## Cu<sub>2</sub>ZnGeTe<sub>4</sub> (space group Ama2)
PBEsol results
remark: doubtful: it includes the strain energy of another functional's geometry
enthalpy of formation: -0.02 eV per atom

## PtAsS (space group P2<sub>1</sub>3)
BEEF-vdW results
enthalpy of formation: -0.37 eV per atom

## RbKCdO<sub>2</sub> (space group I4mm), ε<sub>biax</sub> = +3% in the (001) plane
PBEsol results
average volume per atom: 23.7 Å³/atom

## Hg<sub>2</sub>Cd<sub>3</sub>SSe<sub>4</sub> (space group R3m)
Stillinger-Weber (force field) results
lowest q = 0 optical phonon frequency ν<sub>opt</sub> (minus sign if imaginary): 33.54 cm^-1